Simulation summary

Compound	Case	Functional	Remark	NQCC C_Q for ¹⁷O [MHz]
a-InGaZnO4 at a low density of 5.24 g/cm³	O atom (bonded to 1 In and 2 Ga; 2.60 Å from the defect) at an O vacancy (charge 0; the missing O was bonded to 2 Ga and 1 Zn; nearest metals Ga at 1.6 Å, Ga at 1.7 Å, Zn at 2.6 Å, Ga at 3.3 Å and Zn at 3.5 Å)	LAK on r2SCAN geometries	such values missed their lab check; a learned potential made the glass	4.75